rutile GeO2 in P42/mnm, gap: G0W0, wavelength: 589, thickness: 500; r2SCAN with independent particles and G0W0's gap, at 589 nm; real part of the refractive index at 589 nm (provided the direct gap exceeds the photon energy): 1.90; birefringence at 589 nm (if below the direct band gap): 0.073